First-principles data

| Formula | Case | Functional | Smallest bond length r(Na–O) at the defect centre (80-site cell, one-point Brillouin-zone sampling) [Å] | Total spin moment m<sub>spin</sub> [Bohr magnetons] |
|---|---|---|---|---|
| beta-Ga<sub>2</sub>O<sub>3</sub> | Na<sub>Ga</sub>, Cs-symmetric center with net charge -2 at a 6-coordinated gallium position | DFT (r2SCAN) | 2.106 | 0 |